DFT results

HSE06 run on monoclinic intermetallic Ti4CoAl3 (Cm) finished: average volume per atom = 15 Å3/atom
SevenNet-l3i5 (machine-learned potential) run on rhombohedral lanthanum bismuth oxide LaBiO3 (R-3) finished: average volume per atom = 18 Å3/atom
r2SCAN run on tetragonal LiAgSO4 (I-4) finished: average volume per atom = 14 Å3/atom
PET-OMat-S (machine-learned potential) run on Ta3W2Mo (P3m1) finished: average volume per atom = 17 Å3/atom
MACE-MPA-0 (machine-learned potential) run on CdZn2S3 (Cmc21) finished: average volume per atom = 22 Å3/atom
PBEsol run on tetragonal intermetallic Ti2MoCo (P4/mmm) finished: average volume per atom = 14 Å3/atom
PBEsol run on Cd5S3Te2 (Imm2) finished: average volume per atom = 28 Å3/atom
r2SCAN+rVV10 run on Pd3In (P63/mmc) finished: average volume per atom = 16 Å3/atom
r2SCAN run on tetragonal Ti4Rh2Pt2CuAg3Al4 (I-42m) finished: average volume per atom = 15 Å3/atom
PBEsol run on SrRhAuGa2 (P4/nmm) finished: average volume per atom = 20 Å3/atom
SevenNet-l3i5 (machine-learned potential) run on K2MgGeS4 (C2) finished: average volume per atom = 27 Å3/atom
PBEsol run on tetragonal intermetallic Rh8Ni (I4/mmm) finished: average volume per atom = 13 Å3/atom